## Fe2Sb3 (space group R-3c)
PBEsol results
polycrystalline transverse sound velocity: 2.288 km s⁻¹
elastic-constant Debye temperature T_D: 287.6 K